DFT results

Task: estimate the r2SCAN on PBEsol geometries result for Ru35Si65 in the amorphous state (melt-quenched) (remark: a learned potential made the glass).
Answer: rough Ru-derived fraction of the atom-projected DOS at the Fermi level 80 % and rough Si-derived fraction of the atom-projected DOS at the Fermi level 20 %